Calculated properties

Within DFT (PBEsol), the (10-11) surface of ZrMn6Ge6 (space group P6/mmm) (3.8 Å film) is found to have a net spin moment of 1.23 μB/atom.
Mn₃Nb₂Ti (space group P4/mmm) was studied in DFT (PBEsol) (remark: doubtful), where its net spin moment equals 0.00 μB/atom.
Hf₂Se₁₀V₂Zr (space group C2/m) was studied in DFT-LDA, where its net spin moment equals 0.15 μB/atom.
A (110)-oriented surface of Fe₂GeMn (space group F4̄3m) (film thickness 4.0 Å) was studied in PBEsol+SOC, where its net spin moment equals 1.90 μB/atom.
Within hybrid DFT (HSE06), a (112̄0)-oriented surface of MnPdS₂ (space group R3̄m) (film thickness 9.3 Å) is found to have a net spin moment of 0.75 μB/atom.
A (110)-oriented surface of CrN₃TiZr (space group I4mm) (film thickness 6.5 Å) was studied in DFT (r2SCAN), where its net spin moment equals 0.49 μB/atom.
Within DFT (PBEsol), a (001) film of Pt5Ni4 (about 8 Å thick ({210} on the underlying cubic axes), with Cu for the outermost Ni) is found to have a net spin moment of 0.25 μB/atom.
Within hybrid DFT (HSE06), the (100) surface of LiFeCl4 (space group I-4) (5.6 Å film) is found to have a net spin moment of 0.83 μB/atom.
A (100)-oriented surface of Au₆NiPd (space group I4/mmm) (film thickness 4.0 Å) was studied in DFT (r2SCAN), where its net spin moment equals 0.15 μB/atom.
CoPt4Cu5 (space group P-1) was studied in MS-B86bl, where its net spin moment equals 0.29 μB/atom.
Within DFT (PBEsol), Cl₆Li₂MnPb (space group R3̄) is found to have a net spin moment of 0.50 μB/atom.
Within DFT (r2SCAN), a (110)-oriented surface of GaMoO₃ (space group C2/c) (film thickness 13.4 Å) (remark: not the ground state) is found to have a net spin moment of 0.40 μB/atom.
Within DFT (PBEsol), Ba₃Fe₂O₉Zn (space group P3̄m1) is found to have a net spin moment of 0.41 μB/atom.
Within DFT (PBEsol), the (11-20) surface of LaCo2 (space group P6/mmm) (7.8 Å film) is found to have a net spin moment of 0.64 μB/atom.
AgCrP₂S₆ (space group P2/c) was studied in r2SCAN+rVV10 (remark: not the ground state), where its net spin moment equals 0.30 μB/atom.
Within DFT-LDA, CoMg₂MnN₂Ni₄ (space group I4/mmm) (remark: not the ground state) is found to have a net spin moment of 0.38 μB/atom.
Within DFT (PBEsol), AuNdSb₂ (space group P4/nmm) is found to have a net spin moment of 0.80 μB/atom.
As₄Nb₃Te₄V (space group C2) was studied in DFT (r2SCAN), where its net spin moment equals 0.17 μB/atom.
Within DFT (r2SCAN), a (0001) thin film of MnNi₉Pt₂ (around 12 Å thick, {111} surface in the parent cubic setting) is found to have a net spin moment of 0.99 μB/atom.
Within DFT (PBEsol), Cu₃VZr₂ (space group R3̄m) is found to have a net spin moment of 0.16 μB/atom.
Fe₃W (space group Pm3̄m) was studied in LDA (VWN), where its net spin moment equals 0.30 μB/atom.
CoCuNi₂ (space group R3̄m) was studied in DFT (PBEsol), where its net spin moment equals 0.68 μB/atom.
A (001)-oriented surface of Ni₅PPt₆ (space group Immm) (film thickness 5.7 Å) was studied in DFT (PBEsol), where its net spin moment equals 0.36 μB/atom.
The (100) surface of NaNiO2 (space group Pmmn) (8.4 Å film) was studied in DFT (PBEsol), where its net spin moment equals 0.25 μB/atom.
Within DFT-LDA, a sheet of VSn2S4Se2 (space group C2/m) (2 layers) is found to have a net spin moment of 0.11 μB/atom.
A (001)-oriented surface of Co₈Mo (space group I4/mmm) (film thickness 3.5 Å) was studied in HSE12s, where its net spin moment equals 2.22 μB/atom.
V2TiO5 (space group Cmcm) was studied in hybrid DFT (HSE06), where its net spin moment equals 0.50 μB/atom.
Within HSEsol, a (100) thin film of NbPd (≈9-Å-thick layer with the outermost Nb substituted by V, indices in the ordered crystal's lattice basis) is found to have a net spin moment of 0.44 μB/atom.
A (100)-oriented surface of NpPd₂Si₂ (space group I4/mmm) (film thickness 4.0 Å) was studied in DFT (r2SCAN) (remark: not the ground state), where its net spin moment equals 0.81 μB/atom.
Within DFT (PBEsol), the (11-20) surface of KOsF6 (space group R-3) (3.8 Å film) is found to have a net spin moment of 0.38 μB/atom.
Within mBEEF, a (101̄0)-oriented surface of CsI₃V (space group P6₃/mmc) (film thickness 20.7 Å) (remark: not the ground state) is found to have a net spin moment of 0.60 μB/atom.
EuAgCuGe2 (space group F222) was studied in PBEsol+U+SOC, where its net spin moment equals 1.39 μB/atom.